α-quartz SiO2 (space group P3221), Re on Si's site by DD-RSH-CAM -> d_min(Re–O), q = +3 1.68 angstrom, off-centre displacement of the Re atom at charge +3 0.04 angstrom, d_min(Re–O), q = +2 1.73 angstrom, off-centre displacement of the Re atom at charge +2 0.01 angstrom, d_min(Re–O), q = +1 1.79 angstrom, off-centre displacement of the Re atom at charge +1 0.06 angstrom
tetragonal ZrO2, Re dopant on a Zr site by HSE06 hybrid DFT -> d_min(Re–O), q = 0 2.00 angstrom, off-centre displacement of the Re atom at charge 0 0.01 angstrom, d_min(Re–O), q = -1 2.09 angstrom, off-centre displacement of the Re atom at charge -1 0.00 angstrom
alpha-Al2O3, Re dopant on an Al site by HSE06 hybrid DFT -> d_min(Re–O), q = +4 1.79 angstrom, off-centre displacement of the Re atom at charge +4 0.08 angstrom, d_min(Re–O), q = +3 1.80 angstrom, off-centre displacement of the Re atom at charge +3 0.06 angstrom, d_min(Re–O), q = +2 1.89 angstrom, off-centre displacement of the Re atom at charge +2 0.04 angstrom